Within r2SCAN meta-GGA, N-doped 3C-SiC (F-43m, 4.5×10²⁰ cm⁻³, 0.926% of C sites substituted) (periodic neutral impurities, r2SCAN lattice of the undoped host, spin-orbit coupling neglected) (remark: the same calculation in HSE06 missed its lab check) is found to have a computed electron-induced band gap change in the pristine host (jellium model, equal carrier density) of -0.004 eV, an optical effective mass m*$_{opt}$ of the dopant-free host with as many extra electrons and a uniform neutralizing background of 0.326 m0 and an unscreened plasma energy E$_{p}$ of the undoped host with an equal conduction-electron density on a uniform positive background of 1.38 eV.